Calculated properties

crystal  symmetry  system  functional  remark  result
TaPtSe2Te2  P-3m1, trigonal  neutral missing Se atom, 24-atom cell  LAK  -  electronic density of states near the Fermi level (within about 0.4 eV) 0.451 states/eV per atom
SnGeIn4Se8  R3m, rhombohedral  -  r2SCAN+D3(BJ)-ATM+SOC  -  electronic density of states near the Fermi level (within about 0.4 eV) 0.226 states/eV per atom
Y5AgZn2  Fmmm, orthorhombic  Zn-site Cd, 1 in 8  DFT (PBEsol)  -  electronic density of states near the Fermi level (within about 0.4 eV) 1.153 states/eV per atom
MgLaAu4Zn2  R-3m, rhombohedral  -  AM05  -  electronic density of states near the Fermi level (within about 0.4 eV) 0.421 states/eV per atom
La4AgZn3  P4/mmm, tetragonal  -  HSE06 hybrid DFT  -  electronic density of states near the Fermi level (within about 0.4 eV) 0.777 states/eV per atom
TiNbO4  Cm, monoclinic  O-site N (site 7 of 9), 8.33% N  DFT (PBEsol)  doubtful: the result may have an error that comes from the set-up or the analysis  electronic density of states near the Fermi level (within about 0.4 eV) 0.469 states/eV per atom
NbSi2  P3_112, trigonal  neutral missing Nb atom, 27-atom cell  r2SCAN meta-GGA  -  electronic density of states near the Fermi level (within about 0.4 eV) 0.308 states/eV per atom
SrMg2Pd  Cmcm, orthorhombic  Sr-site Ba, 1 in 8  r2SCAN+SOC  -  electronic density of states near the Fermi level (within about 0.4 eV) 0.533 states/eV per atom
InB4P5  Cm, monoclinic  neutral native P interstitial, 30-atom cell  HSE06 hybrid DFT  -  electronic density of states near the Fermi level (within about 0.4 eV) 0.054 states/eV per atom
Zr12Al5InN6  P-62m, hexagonal  -  SCAN+rVV10  -  electronic density of states near the Fermi level (within about 0.4 eV) 0.369 states/eV per atom
Mg3Zr4  P6_3/m, hexagonal  neutral missing Mg atom, 28-atom cell  r2SCAN meta-GGA  -  electronic density of states near the Fermi level (within about 0.4 eV) 0.895 states/eV per atom
CoAl11  P-3m1  Ni substituting for Co, 1 in 4  HSE06 hybrid DFT  -  electronic density of states near the Fermi level (within about 0.4 eV) 0.352 states/eV per atom; spin polarization ratio near the Fermi energy -4.34 %
RuNiCu2Al4  Amm2  Cd substituting for Al (site 1 of 2), 1 in 16  BEEF-vdW  -  electronic density of states near the Fermi level (within about 0.4 eV) 0.319 states/eV per atom
LaY2Ni4Zn2  C2/m, monoclinic  -  HSE06 hybrid DFT  -  electronic density of states near the Fermi level (within about 0.4 eV) 0.489 states/eV per atom
Ta2Mn3Ge  R-3m, rhombohedral  Ta-site Mo, 1 in 8  optB86b-vdW  -  electronic density of states near the Fermi level (within about 0.4 eV) 1.004 states/eV per atom; spin polarization ratio near the Fermi energy 44.24 %; net spin magnetic moment per cell 13.11 Bohr magnetons; maximum local spin moment 1.235 Bohr magnetons
Bi3As2Se2  P-1, triclinic  -  DFT (PBEsol)  -  electronic density of states near the Fermi level (within about 0.4 eV) 0.315 states/eV per atom